{"formula": "tetragonal MnCoGa(110) slab", "sg": "No. 107", "case": "slab thickness = 6.3 Å", "xc": "r²SCAN", "remark": "doubtful", "work function Φ [eV]": 4.6}
{"formula": "cubic ScZrZn₂(110) slab", "sg": "No. 225", "case": "slab thickness = 7.0 Å", "xc": "r²SCAN", "work function Φ [eV]": 4.1}
{"formula": "L12 TaRh3", "sg": "Pm-3m", "case": "(111) surface, 8.9 Å film", "xc": "HSE06", "work function Φ [eV]": 4.8}
{"formula": "orthorhombic WPt₅(100) slab", "sg": "No. 65", "case": "slab thickness = 7.8 Å", "xc": "HSE06", "work function Φ [eV]": 5.4}
{"formula": "monoclinic Fe₃Si₄(001) slab", "sg": "No. 12", "case": "slab thickness = 8.9 Å", "xc": "r²SCAN", "remark": "doubtful", "work function Φ [eV]": 4.4}
{"formula": "tetragonal MoRh₃Zn₂(101) slab", "sg": "No. 123", "case": "slab thickness = 10.9 Å", "xc": "LDA", "work function Φ [eV]": 4.6}
{"formula": "L12 TiIr₃(311) slab", "case": "slab thickness = 4.6 Å", "xc": "r²SCAN", "work function Φ [eV]": 4.5}
{"formula": "tetragonal CdSn₄Te₅(100) slab", "sg": "No. 87", "case": "slab thickness = 19.7 Å", "xc": "optB86b-vdW", "work function Φ [eV]": 4.4}
{"formula": "trigonal YGa₃Al₂(112̄0) slab", "sg": "No. 164", "case": "slab thickness = 9.0 Å", "xc": "vdW-DF-C09", "work function Φ [eV]": 3.8}
{"formula": "Sc3ZnN", "sg": "Cmcm", "case": "(110) surface, 9.4 Å film", "xc": "PBEsol", "work function Φ [eV]": 3.0}
{"formula": "tetragonal TaVSi(100) slab", "sg": "No. 129", "case": "slab thickness = 15.8 Å", "xc": "MS0", "work function Φ [eV]": 4.3}
{"formula": "tetragonal FePtCu₂(110) slab", "sg": "No. 99", "case": "slab thickness = 9.5 Å", "xc": "v2-sregTM", "work function Φ [eV]": 4.9}